{"compound": "RuRh₂Co₂", "space_group": "No. 139", "method": "PET-OMat-S (machine-learned potential)", "volume [Å³ per atom]": 12.8}
{"compound": "Ag₂MgGeTeS₃", "space_group": "No. 9", "method": "PET-MAD-S 1.6+D3(BJ) (machine-learned potential)", "volume [Å³ per atom]": 23.7}